Computed values

LAK on r2SCAN geometries predicts that an In atom (bonded to 6 O; 3.27 Å from the defect) at interstitial H (charge -1; as H on metal; nearest metals In at 1.9 Å, In at 2.0 Å, Ga at 2.7 Å, In at 3.2 Å and In at 3.2 Å) in indium gallium oxide (amorphous, 3 In per 1 Ga) (remark: such values missed their lab check, which had only other elements; a learned potential made the glass; usually not the lowest form at this charge; includes a lasting rearrangement of the glass; the sign means little, as η is near 1) has a quadrupole coupling C_Q of ¹¹⁵In of -278 MHz.

DFT (r2SCAN) gives an In atom (bonded to 6 O; 2.52 Å from the defect) at interstitial H (charge -1; as a hydroxyl; nearest metals Zn at 2.3 Å, Ga at 2.3 Å, In at 2.5 Å, Ga at 2.8 Å and Ga at 3.0 Å) in amorphous In-Ga-Zn oxide (In:Ga:Zn = 1:4:1) (remark: such values missed their lab check, which had only other elements; a learned potential made the glass; metals trap two of the electrons, and in HSE06 such forms are almost never as stable as charge +1) a quadrupole coupling C_Q of ¹¹⁵In of 189 MHz and a field-gradient asymmetry η of 0.33.

HSE06 on r2SCAN geometries predicts that an In atom (bonded to 6 O; to 7 O without the defect; 2.47 Å from the defect) at an O vacancy (charge +2; the missing O was bonded to 4 In; nearest metals In at 2.2 Å, In at 2.3 Å, In at 2.3 Å, In at 2.5 Å and In at 3.6 Å) in indium gallium oxide (amorphous, 2 In per 1 Ga) (remark: such values missed their lab check, which had only other elements; a learned potential made the glass) has a quadrupole coupling C_Q of ¹¹⁵In of -168 MHz.

LAK on r2SCAN geometries gives an In atom (bonded to 6 O; to 5 O without the defect; 3.08 Å from the defect) at interstitial H (charge -1; as a hydroxyl; nearest metals Zn at 2.2 Å, Zn at 2.4 Å, Zn at 2.5 Å, In at 3.0 Å and In at 3.1 Å) in amorphous In-Ga-Zn oxide (In:Ga:Zn = 3:2:1) (remark: such values missed their lab check, which had only other elements; a learned potential made the glass; the structure isn't a minimum in HSE06; it may ionize in a larger cell; metals trap two of the electrons, and in HSE06 such forms are almost never as stable as charge +1; the sign means little, as η is near 1) a quadrupole coupling C_Q of ¹¹⁵In of 139 MHz.

r2SCAN with semicore states gives an In atom (bonded to 5 O at 2.10 to 2.22 Å) in amorphous oxide with a metal composition of In:Ga:Zn = 5:1:6 (quenched structure 7, no defects) (remark: such values missed their lab check, which had only other elements; a learned potential made the glass) a quadrupole coupling C_Q of ¹¹⁵In of 182 MHz.

DFT (r2SCAN) gives an In atom (bonded to 5 O; 3.80 Å from the defect) at interstitial H (charge +1; as a hydroxyl; nearest metals Zn at 2.3 Å, Zn at 2.6 Å, In at 2.7 Å, Ga at 2.7 Å and Zn at 2.7 Å) in melt-quenched amorphous InGaZnO4 (quench rate 270 K/ps) (remark: such values missed their lab check, which had only other elements; a learned potential made the glass) a quadrupole coupling C_Q of ¹¹⁵In of 170 MHz and a field-gradient asymmetry η of 0.55.

DFT (r2SCAN) gives an In atom (neighbours O at 1.99, 2.02, 2.07 and 2.08 Å; nearest metal In at 3.25 Å; 2.17 Å from the defect) at an O vacancy (charge +2; the missing O was bonded to 3 In; nearest metals In at 1.9 Å, In at 2.0 Å, In at 2.2 Å, In at 3.7 Å and In at 3.9 Å) in indium zinc oxide (amorphous, 5 In per 1 Zn) (remark: such values missed their lab check, which had only other elements; a learned potential made the glass) a quadrupole coupling C_Q of ¹¹⁵In of 294 MHz and a field-gradient asymmetry η of 0.73.

LAK on r2SCAN geometries gives an In atom (bonded to 6 O; to 5 O without the defect; 3.82 Å from the defect) at an O vacancy holding one H (charge +1; as H on metal; the missing O was bonded to 1 In and 3 Zn; nearest metals In at 2.0 Å, Zn at 2.1 Å, Zn at 2.3 Å, Zn at 3.1 Å and Zn at 3.2 Å) in indium zinc oxide (amorphous, 1 In per 5 Zn) (remark: such values missed their lab check, which had only other elements; a learned potential made the glass) a quadrupole coupling C_Q of ¹¹⁵In of -141 MHz.

HSE06 on r2SCAN geometries predicts that an In atom (bonded to 5 O; 3.82 Å from the defect) at an O vacancy holding two H (charge 0; as two H on metals; the missing O was bonded to 4 In; nearest metals In at 1.7 Å, In at 2.4 Å, In at 2.4 Å, In at 2.8 Å and Zn at 3.7 Å) in indium zinc oxide (amorphous, 2 In per 1 Zn) (remark: such values missed their lab check, which had only other elements; a learned potential made the glass; includes a lasting rearrangement of the glass) has a quadrupole coupling C_Q of ¹¹⁵In of -207 MHz.

LAK on r2SCAN geometries gives an In atom (bonded to 5 O; to 6 O without the defect; 2.64 Å from the defect) at an O vacancy (charge 0; the missing O was bonded to 4 In; nearest metals In at 1.7 Å, In at 2.2 Å, In at 2.3 Å, In at 2.6 Å and In at 3.8 Å) in In2O3 in the amorphous phase (remark: such values missed their lab check, which had only other elements; a learned potential made the glass; it may ionize in a larger cell; includes a lasting rearrangement of the glass) a quadrupole coupling C_Q of ¹¹⁵In of -325 MHz.

HSE06 on r2SCAN geometries gives an In atom (bonded to 4 O; 3.82 Å from the defect) at an O vacancy holding one H (charge +1; as H on metal; the missing O was bonded to 3 In and 1 Zn; nearest metals Zn at 1.8 Å, In at 2.2 Å, In at 2.3 Å, In at 2.8 Å and In at 2.9 Å) in indium zinc oxide (amorphous, 1 In per 1 Zn) (remark: such values missed their lab check, which had only other elements; a learned potential made the glass) a quadrupole coupling C_Q of ¹¹⁵In of 290 MHz.

LAK on r2SCAN geometries gives an In atom (bonded to 6 O; 3.99 Å from the defect) at an O vacancy (charge 0; the missing O was bonded to 2 In and 2 Ga; nearest metals Ga at 1.3 Å, In at 1.9 Å, In at 2.2 Å, Ga at 2.6 Å and Ga at 3.6 Å) in indium gallium oxide (amorphous, 1 In per 1 Ga) (remark: such values missed their lab check, which had only other elements; a learned potential made the glass; the sign means little, as η is near 1) a quadrupole coupling C_Q of ¹¹⁵In of 246 MHz.

HSE06 on r2SCAN geometries predicts that an In atom (bonded to 5 O; 3.90 Å from the defect) at an O vacancy (charge 0; the missing O was bonded to 2 In and 1 Ga; nearest metals Ga at 1.4 Å, In at 2.1 Å, In at 2.5 Å, Ga at 2.9 Å and Ga at 3.3 Å) in indium gallium oxide (amorphous, 1 In per 2 Ga) (remark: such values missed their lab check, which had only other elements; a learned potential made the glass; the sign means little, as η is near 1) has a quadrupole coupling C_Q of ¹¹⁵In of -188 MHz.

r2SCAN with semicore states gives an In atom (bonded to 6 O at 2.11 to 2.47 Å) in amorphous oxide with a metal composition of In:Ga:Zn = 4:1:1 (quenched structure 7, no defects) (remark: such values missed their lab check, which had only other elements; a learned potential made the glass) a quadrupole coupling C_Q of ¹¹⁵In of 193 MHz.

HSE06 on r2SCAN geometries predicts that an In atom (with a share of the trapped electrons; neighbours O at 2.07, 2.26, 2.37 and 2.56 Å; nearest metal In at 2.82 Å; 3.34 Å from the defect) at interstitial H (charge -1; as a hydroxyl; nearest metals In at 2.6 Å, Ga at 2.7 Å, In at 2.8 Å, Ga at 2.8 Å and In at 2.8 Å) in amorphous In-Ga-Zn oxide (In:Ga:Zn = 2:2:1) (remark: such values missed their lab check, which had only other elements; a learned potential made the glass; metals trap two of the electrons, and in HSE06 such forms are almost never as stable as charge +1; includes a lasting rearrangement of the glass) has a quadrupole coupling C_Q of ¹¹⁵In of -434 MHz and a field-gradient asymmetry η of 0.54.

LAK on r2SCAN geometries predicts that an In atom (bonded to 4 O; to 5 O without the defect; 2.41 Å from the defect) at an O vacancy with one H 2.2 Å away (charge -1; as H on metal; the missing O was bonded to 2 In and 1 Zn; the metals nearest to the vacant site are In at 1.6 Å, Zn at 1.7 Å, In at 2.4 Å, Ga at 3.3 Å and In at 3.5 Å) in amorphous oxide with a metal composition of In:Ga:Zn = 3:1:1 (remark: such values missed their lab check, which had only other elements; a learned potential made the glass; it may ionize in a larger cell; metals trap two of the electrons, and in HSE06 such forms are almost never as stable as charge +1) has a quadrupole coupling C_Q of ¹¹⁵In of 357 MHz.

DFT (r2SCAN) predicts that an In atom (with a share of the trapped electrons; neighbours O at 2.13, 2.25 and 2.27 Å; nearest metal Zn at 3.07 Å; 2.42 Å from the defect) at interstitial H (charge -1; as a hydroxyl; nearest metals In at 2.4 Å, Zn at 2.5 Å, Zn at 2.5 Å, In at 2.6 Å and Zn at 3.4 Å) in indium zinc oxide (amorphous, 1 In per 2 Zn) (remark: such values missed their lab check, which had only other elements; a learned potential made the glass; it may ionize in a larger cell; metals trap two of the electrons, and in HSE06 such forms are almost never as stable as charge +1) has a quadrupole coupling C_Q of ¹¹⁵In of -290 MHz and a field-gradient asymmetry η of 0.45.

LAK on r2SCAN geometries predicts that an In atom (bonded to 6 O at 2.09 to 2.27 Å) in amorphous In-Ga-Zn oxide (In:Ga:Zn = 1:2:1) (defect-free, quenched sample 8) (remark: such values missed their lab check, which had only other elements; a learned potential made the glass) has a quadrupole coupling C_Q of ¹¹⁵In of 140 MHz.

LAK on r2SCAN geometries predicts that an In atom (bonded to 5 O at 2.08 to 2.31 Å) in amorphous In-Ga-Zn oxide (In:Ga:Zn = 2:3:1) (defect-free, quenched sample 8) (remark: such values missed their lab check, which had only other elements; a learned potential made the glass) has a quadrupole coupling C_Q of ¹¹⁵In of -181 MHz.

LAK on r2SCAN geometries gives an In atom (bonded to 5 O at 2.09 to 2.23 Å) in amorphous oxide with a metal composition of In:Ga:Zn = 2:1:2 (quenched structure 6, no defects) (remark: such values missed their lab check, which had only other elements; a learned potential made the glass) a quadrupole coupling C_Q of ¹¹⁵In of 79 MHz.

LAK on r2SCAN geometries predicts that an In atom (bonded to 6 O; 3.53 Å from the defect) at an O vacancy holding one H (charge -1; as H on metal; the missing O was bonded to 2 In, 1 Ga and 1 Zn; nearest metals In at 1.8 Å, In at 2.2 Å, Ga at 2.4 Å, Zn at 2.8 Å and Zn at 3.4 Å) in amorphous In-Ga-Zn oxide (In:Ga:Zn = 2:1:3) (remark: such values missed their lab check, which had only other elements; a learned potential made the glass; it may ionize in a larger cell; metals trap two of the electrons, and in HSE06 such forms are almost never as stable as charge +1; includes a lasting rearrangement of the glass) has a quadrupole coupling C_Q of ¹¹⁵In of -273 MHz.

HSE06 on r2SCAN geometries predicts that an In atom (bonded to 5 O; 3.80 Å from the defect) at interstitial H (charge -1; as H on metal; nearest metals Zn at 1.6 Å, Zn at 2.4 Å, Zn at 2.4 Å, Zn at 2.7 Å and Zn at 3.2 Å) in indium zinc oxide (amorphous, 1 In per 3 Zn) (remark: such values missed their lab check, which had only other elements; a learned potential made the glass; usually not the lowest form at this charge; includes a lasting rearrangement of the glass; the sign means little, as η is near 1) has a quadrupole coupling C_Q of ¹¹⁵In of 351 MHz.

LAK on r2SCAN geometries predicts that an In atom (bonded to 5 O; 3.31 Å from the defect) at an O vacancy (charge +2; the missing O was bonded to 4 In; nearest metals In at 2.3 Å, In at 2.4 Å, In at 2.4 Å, Zn at 2.8 Å and In at 3.3 Å) in amorphous oxide with a metal composition of In:Ga:Zn = 1:1:2 (remark: such values missed their lab check, which had only other elements; a learned potential made the glass; includes a lasting rearrangement of the glass) has a quadrupole coupling C_Q of ¹¹⁵In of -163 MHz.

LAK on r2SCAN geometries gives an In atom (bonded to 6 O at 2.11 to 2.41 Å) in amorphous oxide with a metal composition of In:Ga:Zn = 10:1:1 (quenched structure 6, no defects) (remark: such values missed their lab check, which had only other elements; a learned potential made the glass) a quadrupole coupling C_Q of ¹¹⁵In of 333 MHz.

LAK on r2SCAN geometries predicts that an In atom (bonded to 5 O; to 6 O without the defect; 2.49 Å from the defect) at an O vacancy (charge 0; the missing O was bonded to 1 In and 2 Ga; nearest metals Ga at 1.6 Å, Ga at 1.8 Å, In at 2.5 Å, Ga at 3.0 Å and Zn at 3.2 Å) in amorphous oxide with a metal composition of In:Ga:Zn = 1:3:2 (remark: such values missed their lab check, which had only other elements; a learned potential made the glass) has a quadrupole coupling C_Q of ¹¹⁵In of -369 MHz.

HSE06 on r2SCAN geometries gives an In atom (with a share of the trapped electrons; neighbours O at 2.14, 2.21, 2.25, 2.35 and 2.48 Å; nearest metal In at 2.84 Å; 2.5 Å from the defect) at interstitial H (charge -1; as a hydroxyl; nearest metals In at 2.5 Å, In at 2.5 Å, Zn at 2.5 Å, In at 2.6 Å and In at 2.7 Å) in amorphous oxide with a metal composition of In:Ga:Zn = 5:1:3 (remark: such values missed their lab check, which had only other elements; a learned potential made the glass; it may ionize in a larger cell; metals trap two of the electrons, and in HSE06 such forms are almost never as stable as charge +1; includes a lasting rearrangement of the glass) a quadrupole coupling C_Q of ¹¹⁵In of -156 MHz and a field-gradient asymmetry η of 0.70.

DFT (r2SCAN) predicts that an In atom (bonded to 5 O; to 6 O without the defect; 2.55 Å from the defect) at an O vacancy holding two H (charge +2; as one H on metal and a hydroxyl; the missing O was bonded to 1 In and 2 Ga; nearest metals Ga at 1.8 Å, Ga at 1.9 Å, In at 2.5 Å, Ga at 3.2 Å and Ga at 3.6 Å) in indium gallium oxide (amorphous, 1 In per 5 Ga) (remark: such values missed their lab check, which had only other elements; a learned potential made the glass; the sign means little, as η is near 1) has a quadrupole coupling C_Q of ¹¹⁵In of 310 MHz and a field-gradient asymmetry η of 0.92.